An O atom (bonded to 2 In and 1 Ga; 2.78 Å from the defect) at an O vacancy (charge 0; the missing O was bonded to 2 In and 1 Ga; nearest metals In at 1.9 Å, In at 2.1 Å, Ga at 2.1 Å, In at 3.4 Å and In at 3.5 Å) in amorphous In-Ga oxide (In:Ga = 3:1) was studied in HSE06 on r2SCAN geometries (remark: such values missed their lab check; a learned potential made the glass; it may ionize in a larger cell), where its quadrupole coupling C_Q of ¹⁷O equals 6.11 MHz. An O atom (bonded to 2 In and 2 Zn; to 3 In and 1 Zn without the defect; 3.54 Å from the defect) at interstitial H (charge -1; as a hydroxyl; nearest metals In at 2.5 Å, In at 2.6 Å, In at 2.6 Å, In at 2.8 Å and In at 2.9 Å) in amorphous indium-zinc oxide (5:1 In:Zn) was studied in LAK on r2SCAN geometries (remark: such values missed their lab check; a learned potential made the glass; it may ionize in a larger cell; metals trap two of the electrons, and in HSE06 such forms are almost never as stable as charge +1; the sign means little, as η is near 1), where its quadrupole coupling C_Q of ¹⁷O equals -2.96 MHz. An O atom (bonded to 1 In and 2 Ga; 3.15 Å from the defect) at an O vacancy (charge +2; the missing O was bonded to 2 In and 1 Ga; nearest metals In at 2.1 Å, In at 2.7 Å, Ga at 3.0 Å, Ga at 3.0 Å and Ga at 3.2 Å) in amorphous indium-gallium oxide (1:1 In:Ga) was studied in LAK on r2SCAN geometries (remark: such values missed their lab check; a learned potential made the glass; includes a lasting rearrangement of the glass), where its quadrupole coupling C_Q of ¹⁷O equals -4.58 MHz. An O atom (neighbours Ga at 1.81 Å (which has 4 O), Zn at 1.88 Å (4 O), In at 2.10 Å (5 O); 3.72 Å from the defect) at an O vacancy with one H 3.6 Å away (charge -1; as H on metal; the missing O was bonded to 2 In and 1 Zn; the metals nearest to the vacant site are Zn at 1.4 Å, Ga at 1.5 Å, In at 2.4 Å, Zn at 2.9 Å and Zn at 3.5 Å) in amorphous InGaZnO4 (cooled at 3 K/ps) was studied in r²SCAN (remark: such values missed their lab check; a learned potential made the glass; metals trap two of the electrons, and in HSE06 such forms are almost never as stable as charge +1), where its quadrupole coupling C_Q of ¹⁷O equals 5.51 MHz and its field-gradient asymmetry η equals 0.39. Within r²SCAN, an O atom (neighbours Zn at 1.94 Å (which has 4 O), Zn at 2.00 Å (4 O), In at 2.11 Å (4 O), In at 2.11 Å (6 O); 2.87 Å from the defect) at an O vacancy holding two H (charge 0; as two H on metals; the missing O was bonded to 1 In and 2 Zn; nearest metals Zn at 1.9 Å, In at 2.1 Å, Zn at 2.1 Å, Zn at 2.8 Å and Zn at 3.0 Å) in a-InGaZnO (In:Ga:Zn = 5:1:6) (remark: such values missed their lab check; a learned potential made the glass; includes a lasting rearrangement of the glass) is found to have a quadrupole coupling C_Q of ¹⁷O of -2.69 MHz and a field-gradient asymmetry η of 0.61. Within HSE06 on r2SCAN geometries, an O atom (bonded to 1 Ga and 3 Zn; 3.14 Å from the defect) at an O vacancy holding one H (charge +1; as H on metal; the missing O was bonded to 1 Ga and 3 Zn; nearest metals Zn at 2.0 Å, Zn at 2.2 Å, Ga at 2.3 Å, Zn at 2.7 Å and Zn at 3.3 Å) in a-InGaZnO (In:Ga:Zn = 2:1:2) (remark: such values missed their lab check; a learned potential made the glass; the sign means little, as η is near 1) is found to have a quadrupole coupling C_Q of ¹⁷O of -3.08 MHz. Within r²SCAN, an O atom (bonded to 1 In and 2 Ga; 3.64 Å from the defect) at an O vacancy (charge 0; the missing O was bonded to 1 In and 2 Ga; nearest metals Ga at 1.6 Å, Ga at 1.6 Å, In at 2.3 Å, Ga at 3.5 Å and Ga at 3.8 Å) in a-InGaZnO (In:Ga:Zn = 2:3:1) (remark: such values missed their lab check; a learned potential made the glass) is found to have a quadrupole coupling C_Q of ¹⁷O of 3.25 MHz and a field-gradient asymmetry η of 0.55. An O atom (bonded to 1 In and 2 Ga at 1.81 to 2.13 Å) in a-InGaZnO (In:Ga:Zn = 1:4:1) (defect-free, quenched sample 4) was studied in r2SCAN with semicore states (remark: such values missed their lab check; a learned potential made the glass), where its quadrupole coupling C_Q of ¹⁷O equals 6.53 MHz. An O atom (bonded to 3 In and 1 Zn; 3.35 Å from the defect) at an O vacancy (charge +2; the missing O was bonded to 4 In; nearest metals In at 2.0 Å, In at 2.2 Å, In at 2.3 Å, In at 2.3 Å and Ga at 3.4 Å) in a-InGaZnO (In:Ga:Zn = 10:1:1) was studied in HSE06 on r2SCAN geometries (remark: such values missed their lab check; a learned potential made the glass), where its quadrupole coupling C_Q of ¹⁷O equals -1.55 MHz. Within r²SCAN, an O atom (neighbours Ga at 1.97 Å (which has 4 O), In at 2.17 Å (5 O), In at 2.22 Å (6 O), In at 2.24 Å (5 O); 2.65 Å from the defect) at an O vacancy (charge 0; the missing O was bonded to 4 In; nearest metals In at 1.8 Å, In at 1.9 Å, In at 2.4 Å, In at 2.5 Å and Ga at 3.5 Å) in amorphous indium-gallium oxide (2:1 In:Ga) (remark: such values missed their lab check; a learned potential made the glass) is found to have a quadrupole coupling C_Q of ¹⁷O of 1.68 MHz and a field-gradient asymmetry η of 0.45. Within LAK on r2SCAN geometries, an O atom (bonded to 2 Ga and 2 Zn at 1.84 to 2.11 Å) in amorphous gallium-zinc oxide (5:1 Ga:Zn) (defect-free, quenched sample 8) (remark: such values missed their lab check; a learned potential made the glass) is found to have a quadrupole coupling C_Q of ¹⁷O of 2.37 MHz. Within LAK on r2SCAN geometries, an O atom (bonded to 2 Ga and 1 Zn; 2.70 Å from the defect) at interstitial H (charge -1; as a hydroxyl; nearest metals Ga at 2.4 Å, Zn at 2.6 Å, Zn at 2.7 Å, Zn at 3.1 Å and Ga at 3.2 Å) in amorphous Ga-Zn oxide (Ga:Zn = 2:1) (remark: such values missed their lab check; a learned potential made the glass; metals trap two of the electrons; the sign means little, as η is near 1) is found to have a quadrupole coupling C_Q of ¹⁷O of -5.09 MHz. An O atom (bonded to 1 In and 2 Ga; 3.67 Å from the defect) at interstitial H (charge -1; as a hydroxyl; nearest metals Ga at 2.3 Å, Ga at 2.7 Å, Ga at 2.7 Å, Ga at 2.7 Å and In at 2.8 Å) in amorphous In-Ga oxide (In:Ga = 1:5) was studied in r²SCAN (remark: such values missed their lab check; a learned potential made the glass; metals trap two of the electrons, and in HSE06 such forms are almost never as stable as charge +1; includes a lasting rearrangement of the glass), where its quadrupole coupling C_Q of ¹⁷O equals 4.32 MHz and its field-gradient asymmetry η equals 0.72. An O atom (bonded to 4 Zn; 3.24 Å from the defect) at interstitial H (charge -1; as H on metal; nearest metals Zn at 1.6 Å, Zn at 1.8 Å, Zn at 3.0 Å, Zn at 3.0 Å and Zn at 3.2 Å) in amorphous gallium-zinc oxide (1:5 Ga:Zn) was studied in r²SCAN (remark: such values missed their lab check; a learned potential made the glass; usually not the lowest form at this charge), where its quadrupole coupling C_Q of ¹⁷O equals -2.31 MHz and its field-gradient asymmetry η equals 0.66. Within r²SCAN, an O atom (bonded to 2 In and 3 Zn; 3.29 Å from the defect) at interstitial H (charge -1; as H on metal; nearest metals In at 1.9 Å, In at 2.0 Å, Zn at 2.8 Å, In at 2.9 Å and Zn at 3.1 Å) in amorphous In-Zn oxide (In:Zn = 1:2) (remark: such values missed their lab check; a learned potential made the glass; usually not the lowest form at this charge) is found to have a quadrupole coupling C_Q of ¹⁷O of -2.87 MHz and a field-gradient asymmetry η of 0.82. An O atom (bonded to 4 In; 2.76 Å from the defect) at an O vacancy with one H 6.8 Å away (charge +1; as H on metal; the missing O was bonded to 2 In, 1 Ga and 1 Zn; the metals nearest to the vacant site are Zn at 1.9 Å, In at 1.9 Å, Ga at 2.3 Å, In at 2.5 Å and In at 3.4 Å) in a-InGaZnO (In:Ga:Zn = 3:2:1) was studied in LAK on r2SCAN geometries (remark: such values missed their lab check; a learned potential made the glass; includes a lasting rearrangement of the glass), where its quadrupole coupling C_Q of ¹⁷O equals 2.20 MHz.